underdense amorphous InGaZnO4 of density 4.75 g/cm³, O atom (bonded to 2 In, 1 Ga and 1 Zn; 2.77 Å from the defect) at an O vacancy (charge +2; the missing O was bonded to 1 In, 1 Ga and 2 Zn; nearest metals Zn at 2.0 Å, Ga at 2.1 Å, Zn at 2.1 Å, In at 2.9 Å and Zn at 3.1 Å)
functional: HSE06 on r²SCAN geometries
remark: such values missed their lab check; a learned potential made the glass
¹⁷O NMR quadrupolar coupling parameter C_Q: 2.63 MHz